- diamond cubic Si [Fd-3m], Au on Si's site next to interstitial H, charge +1, spin 1/2, about C1 symmetry, nucleus: Au with 1 H at 1.73 Å and 4 Si at 2.36 to 2.60 Å, part of the defect, 2.49 Å from the atom with the most spin: r²SCAN on HSE06 geometries (remark: transition-metal guests' couplings missed their lab check; rough, as it's sensitive to the k-mesh) ¹⁹⁷Au Fermi contact term a_iso -33.6 MHz, dipolar part T of the ¹⁹⁷Au hyperfine coupling (A∥ = a_iso + 2T) 16.3 MHz
- monoclinic HfO₂, Au interstitial defect, charge 0, spin 1/2, about C1 symmetry, nucleus: Au with 3 O at 2.17 to 2.35 Å and 4 Hf at 2.59 to 2.81 Å, part of the defect and with the most spin: r²SCAN on HSE06 geometries (remark: transition-metal guests' couplings missed their lab check; this charge is never the stable one) ¹⁹⁷Au Fermi contact term a_iso 1648 MHz, dipolar part T of the ¹⁹⁷Au hyperfine coupling (A∥ = a_iso + 2T) 3.62 MHz
- β-Si₃N₄, Au substitutional on Si, charge -2, spin 1/2, about C1 symmetry, nucleus: Au with 4 N at 2.04 to 2.16 Å, part of the defect and with the most spin: DD-PBE0 on HSE06 geometries (remark: transition-metal guests' couplings missed their lab check; the orbital term is left out, and may be large) ¹⁹⁷Au Fermi contact term a_iso -56.3 MHz, dipolar part T of the ¹⁹⁷Au hyperfine coupling (A∥ = a_iso + 2T) 23.5 MHz